Calculated properties

Calculations on ordered Al0.75Ga0.25P0.5As0.5 (space group Pm) with HSE06@PBE yield a calculated energy band gap of 2.01 eV.
Calculations on a neutral hydrogen interstitial in C (space group C2/m) (supercell of 36 atoms) with hybrid DFT (HSE06) yield a calculated E_gap (HOMO-LUMO) of 0.018 eV, a cell spin magnetic moment of 1 Bohr magnetons and a largest local magnetic moment (spin contribution) of 0.371 Bohr magnetons.
With DFT (PBE), we obtain for the (11-20) surface of BaAl2P2 (space group P63/mmc) (7.9 Å film) a conduction band minimum below the vacuum level of 2.70 eV.
With PBE0@PBE, we obtain for an isolated sheet of ordered Hf0.25Zr0.75Se2 (space group P-3m1) (1-layer) a calculated min. direct gap of 1.918 eV.
Calculations on sulfur incorporated on the nitrogen sublattice (site 1 of 2) in Ga2NP (space group P3m1) (sublattice concentration 1/8) with DFT (r2SCAN) yield a ΔE_sub of -0.37 eV.
With DFT-LDA, we obtain for the (010) surface of CoNiRu (space group Imm2) (7.1 Å film) a work function Φ of 5.12 eV.
With r2SCAN+SOC, we obtain for Ag substituting for Zn in ZnSiSb2 (space group R3m) (1 in 7) (remark: doubtful: it includes the strain energy of another functional's geometry) a ΔE_sub of 0.89 eV.
Calculations on neutral antisite arsenic on the niobium sublattice (site 1 of 2) in NbMoAs2 (space group P-3m1) (32-atom supercell, elemental reference states) with DFT (PBE) (remark: doubtful: it includes the strain energy of another functional's geometry) yield a formation enthalpy of 3.39 eV.
With GLLB-SC, we obtain for ordered Si1.5Ge0.5C (space group C222_1) a hole effective mass (harmonic mean over directions) of 0.424 m_0.
Calculations on ordered Sc0.6Al0.4N (space group I4/mmm) with PET-MAD-S 1.6+D3(BJ) (machine-learned potential) yield an atomic volume of 10.1 A^3/atom.
Calculations on the (11-20) facet of ordered In0.5Ga0.5As0.5Sb0.5 (space group R3m) (d_slab = 6.6 Å) with DFT-LDA (remark: doubtful: it includes the strain energy of another functional's geometry) yield a specific surface energy of 0.68 J/m^2.
Calculations on the (100) facet of ordered NiGe0.5Si0.5 (space group Pmn2_1) (d_slab = 10.2 Å) with DFT (PBE) yield a work function Φ of 4.67 eV.